Computed values

## HfO<sub>2</sub> (space group Pca2<sub>1</sub>), Y<sub>Hf</sub>–Y<sub>Hf</sub>, charge -1, spin 1/2, about C1 symmetry, nucleus: Hf with 7 O at 2.05 to 2.21 Å, 2.15 Å from the atom with the most spin
HSE06 results
remark: this charge is never the stable one; the electron may be partly the host's own; the isotropic part lacks core polarization
isotropic hyperfine coupling constant of ¹⁷⁷Hf: -20.8 MHz
dipolar ¹⁷⁷Hf hyperfine coupling constant T (A∥ = a<sub>iso</sub> + 2T): 0.68 MHz

## β-Si<sub>3</sub>N<sub>4</sub>(0001) slab covered with 6.0 Cl/nm² and 6.0 NH/nm², etch step (*N)2(*NH)SiCl + HF(g) + H2O(g) → (*N)2(*NH)SiF + HCl(g) + H2O(g) (HF replacing Cl, with H2O as the proton's relay), 1.50 nm² slab model
transition-state theory on rev-vdW-DF2//r²SCAN+rVV10 results
remark: r2SCAN+rVV10 missed its lab check on barriers
log10 of the rate constant in s⁻¹ for reaction from the adsorbed state at 25 °C: -10.1
log10 of the rate constant in s⁻¹ for reaction from the adsorbed state at 250 °C: -1.2
log10 of the rate constant in s⁻¹ for reaction from the adsorbed state at 600 °C: 3.5